Simulation summary

The reaction CHO2* + H2O → HCOOH + OH* at a full inhibitor layer of HCOOH (bound by HCOOH + OH* → CHO2* + H2O; 6.7 per nm²) on a-HfO2 with an OH site density of 6.7 sites/nm² (1.19 nm² cell, gas at 10 Pa) was studied in transition-state theory on optB88-vdW//r2SCAN+rVV10 (remark: r2SCAN+rVV10 missed its lab check on layers' densities and losses; a higher saddle may lie on the way; an unconfirmed saddle; one patch of a glass that a learned potential made; with estimated vibrations), where its Arrhenius activation energy of the reaction from the adsorbed state at 250 °C equals 1.28 eV, its log10 of the surface reaction rate constant relative to the adsorbed state, k in s⁻¹, T = 250 °C equals 3.0, its log10 of the rate constant of the reverse reaction in s⁻¹ at 250 °C equals 7.6 and its log10 of the reactive uptake coefficient at 250 °C equals -8.1. The reaction [C6H6N]* + GaCl3 → Cl* + [C6H6N]GaCl2 at a full inhibitor layer of aniline (bound by aniline → C6H6N* + ½ H2; 4.5 per nm²) on pristine (100) surface of TiN (1.78 nm² cell, gas at 10 Pa) was studied in transition-state theory on rev-vdW-DF2//r2SCAN+rVV10 (remark: not checked against measurements; an unconfirmed saddle; its electronic state is in doubt; with estimated vibrations), where its Arrhenius activation energy of the reaction from the adsorbed state at 250 °C equals 1.65 eV and its log10 of the surface reaction rate constant relative to the adsorbed state, k in s⁻¹, T = 250 °C equals -2.8. Within transition-state theory on r2SCAN+rVV10, the reaction Cl* + Hf(NEtMe)4 → NEtMe* + HfCl(NEtMe)3 (Hf(NEtMe)4 = tetrakis(ethylmethylamido)hafnium) on α-cristobalite SiO2(101) with 4.9 Cl per nm² (1.63 nm² cell, gas at 10 Pa) (remark: this method missed its lab check on sticking probabilities; a lower path may exist) is found to have an Arrhenius activation energy of the reaction from the adsorbed state at 250 °C of 0.93 eV, a log10 of the frequency factor for reaction of the adsorbed molecule in s⁻¹ at 250 °C of 10.9, a log10 of the surface reaction rate constant relative to the adsorbed state, k in s⁻¹, T = 250 °C of 2.0, a log10 of the rate constant of the reverse reaction in s⁻¹ at 250 °C of 7.6 and a log10 of the reactive uptake coefficient at 250 °C of -11.6. The reaction [C8H18O3P]H* + Ru(EtCp)2 → [C8H18O3P]Ru(EtCp)* + EtCpH (Ru(EtCp)2 = bis(ethylcyclopentadienyl)ruthenium) at a full inhibitor layer of octylphosphonic acid (bound by OctPO3H2 → PC8H18O3* + ½ H2; 5.7 per nm²) on bare Ru(0001) slab (1.57 nm² cell, gas at 10 Pa) was studied in transition-state theory on optB88-vdW//r2SCAN+rVV10 (remark: not checked against measurements; a lower path may exist; an inhibitor lifts off the surface, over an unknown barrier; from a constrained structure, not a true saddle; with estimated vibrations), where its Arrhenius activation energy of the reaction from the adsorbed state at 250 °C equals 11.66 eV, its log10 of the surface reaction rate constant relative to the adsorbed state, k in s⁻¹, T = 250 °C equals -99.5 and its log10 of the reactive uptake coefficient at 250 °C equals -112.6. Within transition-state theory on r2SCAN+rVV10, the reaction Ru(tmm)(CO)3 → Ru(tmm)(CO)2* + CO* (Ru(tmm)(CO)3 = tricarbonyl(trimethylenemethane)ruthenium) at a full inhibitor layer of butyltrihydroxysilane (bound by Si(nBu)(OH)3 → SiC4H11O3* + ½ H2; 5.4 per nm²) on bare Cu(111) slab (1.48 nm² cell, gas at 10 Pa) (remark: not checked against measurements; a surface atom is drawn up, over an unknown barrier; from a constrained structure, not a true saddle; its electronic state is in doubt; the reference layer relaxed to a lower form; with estimated vibrations) is found to have an Arrhenius activation energy of the reaction from the adsorbed state at 250 °C of 3.73 eV, a log10 of the frequency factor for reaction of the adsorbed molecule in s⁻¹ at 250 °C of 12.6, a log10 of the surface reaction rate constant relative to the adsorbed state, k in s⁻¹, T = 250 °C of -23.4 and a log10 of the reactive uptake coefficient at 250 °C of -38.5. The reaction SiH3(NiPr2) → SiH2(NiPr2)* + H* (SiH3(NiPr2) = (diisopropylamino)silane) at a full inhibitor layer of aniline (bound by aniline → C6H6N* + ½ H2; 2.7 per nm²) on bare W(110) (1.48 nm² cell, gas at 10 Pa) was studied in transition-state theory on r2SCAN+rVV10 (remark: not checked against measurements; a higher saddle may lie on the way; an unconfirmed saddle; with estimated vibrations), where its Arrhenius activation energy of the reaction from the adsorbed state at 250 °C equals 0.10 eV, its log10 of the frequency factor for reaction of the adsorbed molecule in s⁻¹ at 250 °C equals 13.1, its log10 of the surface reaction rate constant relative to the adsorbed state, k in s⁻¹, T = 250 °C equals 12.1, its log10 of the rate constant of the reverse reaction in s⁻¹ at 250 °C equals 10.8 and its log10 of the reactive uptake coefficient at 250 °C equals 0.0. The reaction N-H* + Rh(acac)3 → N-Rh(acac)2* + Hacac (Rh(acac)3 = tris(acetylacetonato)rhodium) on amorphous Si3N4 with 4.3 NH2 and 4.3 NH per nm² (2.33 nm² cell, gas at 10 Pa) was studied in transition-state theory on HSE06-D3(BJ)//r2SCAN+rVV10 (remark: r2SCAN+rVV10 missed its lab check on sticking probabilities; a lower path may exist; its edge-sharing tetrahedra may be unusually reactive; one patch of a glass that a learned potential made; the slab has a lower form), where its Arrhenius activation energy of the reaction from the adsorbed state at 250 °C equals 1.68 eV, its log10 of the surface reaction rate constant relative to the adsorbed state, k in s⁻¹, T = 250 °C equals -3.8, its log10 of the rate constant of the reverse reaction in s⁻¹ at 250 °C equals 6.2 and its log10 of the reactive uptake coefficient at 250 °C equals -12.4. Within transition-state theory on r2SCAN+rVV10, the reaction MoF6 → MoF6* (in which the surface's Si-Ge bond parts) on Si0.5Ge0.5(100) surface with each dimer's Si bearing OH and its Ge bearing H, on alternate sides of the dimer row (1.22 nm² cell, gas at 10 Pa) (remark: this method missed its lab check on sticking probabilities; a spin crossing wasn't calculated; an electron probably moves on adsorption; its electronic state is in doubt; one random arrangement of the alloy; the path was followed in a higher electronic state; with estimated vibrations) is found to have an Arrhenius activation energy of the reaction from the adsorbed state at 250 °C of 0.61 eV, a log10 of the frequency factor for reaction of the adsorbed molecule in s⁻¹ at 250 °C of 12.3 and a log10 of the surface reaction rate constant relative to the adsorbed state, k in s⁻¹, T = 250 °C of 6.4. The reaction C5H7O2* + H2O → Hacac + OH* at a full inhibitor layer of acetylacetone (enol) (bound by Hacac + OH* → C5H7O2* + H2O; 3.6 per nm²) on a-Al2O3 with an OH site density of 7.2 sites/nm² (1.11 nm² cell, gas at 10 Pa) was studied in transition-state theory on ωB97M-V//r2SCAN+rVV10 (remark: r2SCAN+rVV10 missed its lab check on layers' densities and losses; one patch of a glass that a learned potential made; the slab has a lower form; the top comes before the co-reactant splits), where its Arrhenius activation energy of the reaction from the adsorbed state at 250 °C equals 1.28 eV, its log10 of the surface reaction rate constant relative to the adsorbed state, k in s⁻¹, T = 250 °C equals 1.1, its log10 of the rate constant of the reverse reaction in s⁻¹ at 250 °C equals 12.2 and its log10 of the reactive uptake coefficient at 250 °C equals -8.1.